Calculated properties

According to PBE, hcp Sc (space group P63/mmc) (at 1.5 GPa) has an a-axis lattice constant of 3.292 Å, a unit-cell parameter c of 5.115 Å, a ρ of 3.110 g cm⁻³, an average nearest-neighbor distance ⟨dNN⟩ of 3.186 Å, a shortest Sc–neighbor distance in the first coordination shell of 3.186 Å and a maximum distance from Sc to its first-shell neighbors of 3.292 Å. Experimentally, Sc (alpha, hcp, P63/mmc) at ambient pressure has a = 3.308, c = 5.268 Å (298 K). Experimentally, Sc (α, P63/mmc) at ambient pressure has a density of 2.989 g/cm³ (273 K).